Calculations on the (10-11) surface of TiP-type HfP [P63/mmc] (ending in half a plane of P over P and Hf) with DFT-r2SCAN yield an outer atoms move out from slab middle (P) of 0.07 Å.
With DFT-r2SCAN, we obtain for the (001) surface of Sc5SiSe5 [C2/m] (ending in half a plane of Se over ScSe) an outer atoms move out from slab middle (Se) of 0.02 Å.
Calculations on the SrO2 (111) surface [#15] (outermost layer O, subsurface Sr, O and O) with DFT-r2SCAN yield an outer atoms move out from slab middle (O) of -0.16 Å.
Calculations on the (011) surface of Cu3(AsO4)2 [P-1] (ending in Cu over O) with DFT-r2SCAN yield an outer atoms move out from slab middle (Cu) of -0.84 Å.
Calculations on the (001) surface of monoclinic ScOF [P21/c] (ending in O over F) with DFT-r2SCAN yield an outer atoms move out from slab middle (O) of -0.11 Å.
With r2SCAN+rVV10, we obtain for the (11-1) surface of NiS6F2 [C2/m] (ending in 2 S over F) an outer atoms move out from slab middle (S) of 0.03 Å.
Calculations on the scheelite ZrGeO4 (101) surface (outermost layer ZrO, subsurface O) with DFT-r2SCAN yield an outer atoms move out from slab middle (Zr) of -0.30 Å and an outer atoms move out from slab middle (O) of 0.24 Å.
With DFT-r2SCAN, we obtain for the (130) surface of Ba3SrO4 [Cmmm] (ending in half a plane of BaSr over O) an outer atoms move out from slab middle (Sr) of -0.17 Å and an outer atoms move out from slab middle (Ba) of -0.20 Å.
With r2SCAN+rVV10, we obtain for the CuSe2O5 (310) surface [#15] (outermost layer Se (out of SeO2), subsurface 3 O, 2 O (out of SeO2) and Cu2Se2) an outer atoms move out from slab middle (Se) of -0.05 Å.
With DFT-r2SCAN, we obtain for the AlYO3 (100) surface [#63] (outermost layer 2 O, subsurface Y) an outer atoms move out from slab middle (O) of -0.03 Å.
Calculations on the SnGe4Te5 (001) surface [#71] (outermost layer half a plane of SnTe, subsurface Ge) with r2SCAN+rVV10 yield an outer atoms move out from slab middle (Sn) of -0.22 Å and an outer atoms move out from slab middle (Te) of -0.11 Å.
With r2SCAN+U, we obtain for the SrFe3P4O14 (010) surface [#14] (outermost layer O (out of FeO2), subsurface O, P, O, FeO (out of FeO2) and O) an outer atoms move out from slab middle (O) of 0.20 Å.
Calculations on the GaVFe2 (100) surface [#225] (outermost layer half a plane of Fe, subsurface VGa) with DFT-r2SCAN yield an outer atoms move out from slab middle (Fe) of 0.06 Å.
Calculations on the BiNiO5As (100) surface [#2] (outermost layer BiO, subsurface O) with r2SCAN+U yield an outer atoms move out from slab middle (Bi) of -0.11 Å and an outer atoms move out from slab middle (O) of 0.00 Å.
Calculations on the CrCs2O4 (100) surface [#62] (outermost layer Cs, subsurface O) with DFT-r2SCAN yield an outer atoms move out from slab middle (Cs) of -0.26 Å.
Calculations on the MoUC2 (102) surface [#62] (outermost layer U, subsurface C, U and MoC2) with DFT-r2SCAN yield an outer atoms move out from slab middle (U) of -0.07 Å.
With DFT-r2SCAN, we obtain for the Pd2SmGe2 (001) surface [#139] (outermost layer half a plane of Sm, subsurface Ge) an outer atoms move out from slab middle (Sm) of -0.44 Å.
With r2SCAN+rVV10, we obtain for the (100) surface of SiAs4Se8 [F-43m] (ending in As2Se4 over Si) an outer atoms move out from slab middle (As) of -0.08 Å and an outer atoms move out from slab middle (Se) of 0.01 Å.
Calculations on the β1-AlCu3 (110) surface [#225] (outermost layer AlCu3, subsurface AlCu3) with DFT-r2SCAN yield an outer atoms move out from slab middle (Cu) of -0.06 Å and an outer atoms move out from slab middle (Al) of 0.11 Å.
Calculations on the (201) surface of Mg2Te3O8 [C2/c] (ending in Te (out of MgTe) over O, O, O, O, Mg (out of MgTe), Te, MgTe, O, O, O, O, O, O, O, O, MgTe and Te) with DFT-r2SCAN yield an outer atoms move out from slab middle (Te) of 0.01 Å.
With DFT-r2SCAN, we obtain for the (0001) surface of YAlSi2 [P-3m1] (ending in Al over Si) an outer atoms move out from slab middle (Al) of -0.16 Å.
Calculations on the (10-10) surface of Nb5Si3B [P63/mcm] (ending in Si over Nb) with DFT-r2SCAN yield an outer atoms move out from slab middle (Si) of -0.02 Å.
Calculations on the Cu9BaGe4 (110) surface [#140] (outermost layer half a plane of Ba, subsurface CuGe) with DFT-r2SCAN yield an outer atoms move out from slab middle (Ba) of 0.04 Å.
Calculations on the RhNbP (100) surface [#62] (outermost layer Nb, subsurface Rh) with DFT-r2SCAN yield an outer atoms move out from slab middle (Nb) of -0.42 Å.